DFT results

Task: estimate the DD-PBE0 result for interstitial H in amorphous In-W-Zn oxide (In:W:Zn = 3:1:2) (155-atom sample no. 4, Fermi level at the conduction band minimum, against ½H2) (remark: a learned potential made the glass; the activation energy is too high, to judge by measurements on In-Ga-Zn oxides).
Answer: ΔEf(min) + ΔEm(long-range) for charge state +1 0.93 eV

Task: estimate the DD-PBE0 result for H interstitial defect in a-In-Ga-Sn-Zn-O (In:Ga:Sn:Zn = 2:1:1:2 at.) (Δμ = 0 relative to ½H2, EF = CBM, sample 2 with 145 atoms) (remark: a learned potential made the glass; the activation energy is too high, to judge by measurements on In-Ga-Zn oxides).
Answer: ΔEf(min) + ΔEm(long-range) for charge state +1 0.58 eV

Q: What does DD-PBE0 give for interstitial H in amorphous In-Ga-Zn oxide (In:Ga:Zn = 2:1:1) (171-atom sample no. 7, Fermi level at the conduction band minimum, against ½H2) (remark: a learned potential made the glass; the activation energy is too high, to judge by measurements)?
A: The ΔEf(min) + ΔEm(long-range) for charge state +1 is 0.33 eV.

Task: estimate the HISS result for interstitial H in amorphous Sn-Zn-O with an Sn/Zn atomic ratio of 1/2 (Δμ = 0 relative to ½H2, EF = CBM, sample 1 with 154 atoms) (remark: a learned potential made the glass; the activation energy is too high, to judge by measurements on In-Ga-Zn oxides).
Answer: ΔEf(min) + ΔEm(long-range) for charge state +1 0.71 eV

Task: estimate the r²SCAN result for H_i defect in amorphous In-Ga-Zn oxide, cation ratio In:Ga:Zn = 2:1:2 (mean over samples, EF = Ec, versus ½H2) (remark: a learned potential made the glass; the activation energy is too high, to judge by measurements).
Answer: ΔEf(min) + ΔEm(long-range) for charge state +1 -0.17 eV

Q: What does DD-PBE0 give for interstitial H in amorphous In-Hf oxide (In:Hf = 5:1) (155-atom sample no. 6, Fermi level at the conduction band minimum, against ½H2) (remark: a learned potential made the glass; the activation energy is too high, to judge by measurements on In-Ga-Zn oxides)?
A: The ΔEf(min) + ΔEm(long-range) for charge state +1 is 0.55 eV.

Q: What does HSE give for H_i defect in amorphous In-Al-Zn oxide, cation ratio In:Al:Zn = 3:1:2 (Δμ = 0 relative to ½H2, EF = CBM, sample 6 with 154 atoms) (remark: a learned potential made the glass; the activation energy is too high, to judge by measurements on In-Ga-Zn oxides)?
A: The ΔEf(min) + ΔEm(long-range) for charge state +1 is 0.16 eV.

Task: estimate the HISS result for interstitial H in amorphous In-Ga oxide (In:Ga = 3:1) (180-atom sample no. 2, Fermi level at the conduction band minimum, against ½H2) (remark: a learned potential made the glass; the activation energy is too high, to judge by measurements).
Answer: ΔEf(min) + ΔEm(long-range) for charge state +1 0.35 eV